Computed values

Measurements on CaO (NaCl type, Fm-3m) find a band gap of 7.0 eV (approximate value). PBE0 gives CaO in Pm-3m a theoretical energy band gap of 5.22 eV.

r2SCAN meta-GGA gives MgP₂ in #33 a magnetic moment of 0.00 μ_B/atom.